{"compound": "PtNi3", "space_group": "R-3m", "system": "+4.5% shear strain between [1-100] and [0001]", "method": "DFT (PBEsol)", "density of states within about 0.2 eV of the Fermi energy [states/eV per atom]": 1.597, "mean Fermi velocity ⟨v_F⟩ [10⁵ m/s]": 2.670, "spin polarisation in the vicinity of the Fermi level [%]": -76.54, "largest single-site spin moment (m_max) [μ_B]": 0.738, "elastic strain energy [meV per atom]": 7.661, "τ_shear [GPa]": 4.660}
{"compound": "RuPdAs", "space_group": "F-43m", "method": "SOGGA", "remark": "without LO-TO splitting", "highest optical phonon frequency at Γ [cm^-1]": 254}
{"compound": "Mg4BeCdTe6", "space_group": "Cm", "method": "optPBE-vdW", "enthalpy of formation [eV per atom]": -0.75}
{"compound": "LaLu3N2Se2F2", "space_group": "Cm", "system": "(010) biaxial strain, ε_∥ = +1%, ε_⊥ = 0", "method": "r2SCAN meta-GGA", "remark": "without LO-TO splitting", "highest optical phonon frequency at Γ [cm^-1]": 591}
{"compound": "barium tin sulfide (Ba6SnS8)", "space_group": "Fm-3m", "method": "r2SCAN meta-GGA", "average volume per atom [Å³/atom]": 33.6}
{"compound": "V-Al compound V2Al3", "space_group": "C2/m", "method": "r2SCAN meta-GGA", "enthalpy of formation [eV per atom]": -0.28}
{"compound": "RuPd5GeSi2", "space_group": "Amm2", "method": "DFT (PBEsol)", "lowest ω_opt(Γ) (< 0 if imaginary) [cm^-1]": 31.84}
{"compound": "2H-ZnS", "method": "r2SCAN meta-GGA", "unit-cell parameter a [Å]": 3.806, "length of lattice vector c [Å]": 6.245, "ρ_calc [g cm⁻³]": 4.130, "mean NN distance [Å]": 2.334, "minimum distance from S to its nearest neighbors [Å]": 2.334, "maximum first-shell bond length around sulfur [Å]": 2.337, "observed": "a = 3.81, c = 6.23 Å (wurtzite), density 4.09 g/cm³ (wurtzite 2H, X-ray density)"}
{"compound": "potassium lithium copper bromide (KLiCu2Br4)", "space_group": "I222", "system": "ε = +1% along [010], all other strain components zero", "method": "HISS", "lowest ω_opt(Γ) (< 0 if imaginary) [cm^-1]": 31.05}
{"compound": "Mg4Se3O5", "space_group": "R3", "method": "PBE0-1/3", "calculated bandgap [eV]": 4.01}
{"compound": "Ca3SSe2", "space_group": "P-3m1", "system": "at a pressure of 1 GPa", "method": "r2SCAN meta-GGA", "remark": "without LO-TO splitting", "highest optical phonon frequency at Γ [cm^-1]": 295}
{"compound": "lanthanum titanium oxide (La4Ti3O12)", "space_group": "R-3", "system": "biaxially strained by -1.2% in the (11-20) plane", "method": "r2SCAN meta-GGA", "remark": "without LO-TO splitting", "highest optical phonon frequency at Γ [cm^-1]": 769}
{"compound": "LaV2Si2C", "space_group": "P4/mmm", "method": "r2SCAN meta-GGA", "enthalpy of formation [eV per atom]": -0.67}
{"compound": "Sr-Ti-Pt-Ga compound SrTiPt2Ga", "space_group": "I-4m2", "method": "DFT (PBEsol)", "bulk modulus K [GPa]": 112}
{"compound": "scandium cobalt iron germanide (ScCoFeGe2)", "space_group": "I-4m2", "system": "biaxially strained by -1.5% in the (001) plane", "method": "DFT-LDA", "remark": "without LO-TO splitting", "highest optical phonon frequency at Γ [cm^-1]": 359}
{"compound": "Ti2TaSn", "space_group": "Ama2", "method": "DFT (PBEsol)", "remark": "doubtful", "EPC constant λ": 1.357, "electronic mean free path at T = 300 K [nm]": 0.798}
{"compound": "lead oxide (PbO2)", "space_group": "C2/m", "method": "N12", "density of states within about 0.4 eV of the Fermi energy [states/eV per atom]": 0.444}
{"compound": "HfSi", "space_group": "Fm-3m", "method": "MS2", "density of states within about 0.2 eV of the Fermi energy [states/eV per atom]": 0.266, "mean Fermi velocity ⟨v_F⟩ [10⁵ m/s]": 4.621}
{"compound": "CsKRb2Mg4As4", "space_group": "I4mm", "method": "r2SCAN meta-GGA", "enthalpy of formation [eV per atom]": -0.83}
{"compound": "ordered AlAs0.4P0.6", "space_group": "R3m", "system": "biaxially strained by -1.5% in the (0001) plane", "method": "GFN1-xTB (tight binding)", "average volume per atom [Å³/atom]": 21.0}
{"compound": "Ag-Cu-Ni compound Ag8CuNi", "space_group": "Cmmm", "system": "biaxially strained by +3% in the (001) plane", "method": "r2SCAN meta-GGA", "lowest ω_opt(Γ) (< 0 if imaginary) [cm^-1]": 51.20}
{"compound": "Fe-Au-Bi compound FeAuBi3", "space_group": "P2_1/m", "method": "r2SCAN meta-GGA", "average volume per atom [Å³/atom]": 25.4}
{"compound": "ZrSe2", "space_group": "P63mc", "system": "on the lattice of TiSe2", "method": "DFT-LDA", "lowest ω_opt(Γ) (< 0 if imaginary) [cm^-1]": 32.12}
{"compound": "rubidium thallium iodide (Rb2TlI3)", "space_group": "Immm", "system": "biaxially strained by +0.75% in the (001) plane", "method": "HSE06 hybrid DFT", "lowest ω_opt(Γ) (< 0 if imaginary) [cm^-1]": 10.56}